[DFT (LDA)] MgLaScO4 (I4mm) (remark: doubtful): hole effective mass (harmonic mean over directions) = 2.951 m0
[rSCAN] Al₄P₃As (I4̄2m), -0.5% equibiaxial strain in (001): hole effective mass (harmonic mean over directions) = 0.358 m0, E_strain = 0.478 meV per atom, average in-plane stress (σ_xx + σ_yy)/2 (tensile > 0) = -0.685 GPa